Task: estimate the r²SCAN on r²SCAN+rVV10 geometries result for a free-standing brookite TiO$_2$(010) slab with 8 cation layers (bare slab, Miller indices for a 9.2 × 5.4 × 5.1 Å cell) (remark: not checked against measurements; these methods wrongly put other TiO2 phases below rutile).
Answer: energy difference ΔE relative to the bulk tetragonal rutile (P42/mnm) phase 165.3 meV per cation and energy of the parent bulk crystal relative to bulk rutile (P42/mnm) -28.7 meV per cation